r2SCAN ΔSCF on r2SCAN+rVV10 geometries predicts that an F atom (in F4W; bonded to W; F-W 1.85 Å) of the adsorbed product of the step WF5* → WF4* + F* (earlier: WF6 dissociates at its bond to F) on pristine (-111) facet of m-HfO2 (θ = 0.76 nm⁻²) (remark: not checked against measurements; the product may have lower forms; less sure, as electrons probably drifted into a level that the hole pulls down) has a core-level F 1s binding-energy shift (relative to F bonded to W in gaseous WF6) of -2.74 eV and a final-state (screening) part of the F 1s shift (relative to F bonded to W in gaseous WF6) of -1.19 eV.